Calculated properties

We ran harmonic transition-state theory on rev-vdW-DF2 on the reaction Al(C2H5)* + H* → Al* + C2H6* on Al-terminated θ-CuAl2(001) (remark: this method missed its lab check on barriers) and found that its common logarithm of the rate constant of the back reaction in s⁻¹ per site, at 300 °C and unit coverages is -3.4.